First-principles data

Calculations on the (010) surface plane of GaAgCa2N (space group P21/m, no. 11) (7.2 Å film) with r2SCAN+SOC yield a D(E) averaged from about 0.2 eV below to about 0.2 eV above EF of 0.330 states/eV per atom.
With PBEsol+D3, we obtain for a neutral Cd monovacancy (site 2 of 2) in Zn2HgCd2S5 (space group Cm, no. 8) (30-atom cell, from the pure elements) (remark: doubtful: it includes the strain energy of another functional's geometry) a formation energy E_f of 4.14 eV.
Calculations on a Eu-on-Sr substitution in ordered Sr0.5Ca0.5N2 (space group C2, no. 5) (1 in 4) with HSE06 (remark: doubtful: the cells may be in different spin or electronic states, so their differences needn't come from the stated change) yield a D(E) averaged from about 0.4 eV below to about 0.4 eV above EF of 0.015 states/eV per atom.
Calculations on Zn6Pd5 (space group C2/m, no. 12) with r2SCAN yield an E_form of -0.52 eV per atom.
Calculations on the (001) surface of Pd4Ag (space group Immm) (13.8 Å film) with r2SCAN yield an average nearest-neighbor distance ⟨dNN⟩ of 2.719 Å, a distance between the top and bottom atomic planes of the slab of 12.37 Å and a closest atom–atom distance of 2.698 Å.
Calculations on the (101) surface plane of Cu4Au5Mg (space group P4/mmm, no. 123) (12.4 Å film) with HSE06 yield a calculated energy band gap of 0.00 eV.
Calculations on a neutral Cr vacancy (site 3 of 3) in V3Cr5 (space group Cmmm) (32-atom cell, V-rich) with HSE06 (remark: doubtful: it includes the strain energy of another functional's geometry) yield a formation energy E_f of 3.32 eV.
With HSEsol, we obtain for Cu3Co2Zr3 (space group P-62m, no. 189) a calculated energy band gap of 0.00 eV.
Calculations on the (101) surface of Zr4RuRh (space group P4/mmm) (9.4 Å film) with optB88-vdW (remark: doubtful: it includes the strain energy of another functional's geometry) yield a γ_surf of 2.09 J m-2.
With PBEsol, we obtain for the (100) surface plane of Al5Ni2Ta (space group I4/mmm, no. 139) (3.9 Å film) a γ_surf of 1.98 J m-2.
Calculations on As substituting for O (site 4 of 4) in La2ZnO4 (space group P-1) (1 in 16) with HSE06 yield an energy of substitution of 4.29 eV.
Calculations on a neutral N monovacancy (site 4 of 4) in NbTi4CN4 (space group R3m, no. 160) (40-atom cell) with r2SCAN yield a mean outward NN displacement Δr around the defect of 0.004 Å and a largest displacement magnitude among host-lattice atoms of 0.054 Å.